Simulation summary

Task: estimate the r²SCANh result for cubic SrTiO3 (Pm-3m).
Answer: total magnetic moment per atom 0.0 μ_B/atom